Calculated properties

Calculations on Ba3F8 (space group Cm, #8) with r2SCAN meta-GGA yield a ΔE to next VB (same spin) of 0.02 eV and a splitting between the highest spin-up and highest spin-down valence states of 0.06 eV.